{"compound": "gaseous diisopropyltellurium (Te(iPr)2)", "system": "Te atom (bonded to 2 C), isolated molecule", "method": "RPBE ΔSCF on r²SCAN+rVV10 geometries", "remark": "its lab check passed, but lacked some of these elements", "core-level Te 3d5/2 binding-energy shift (relative to Te bonded to 2 C in gaseous TeEt2) [eV]": -0.32}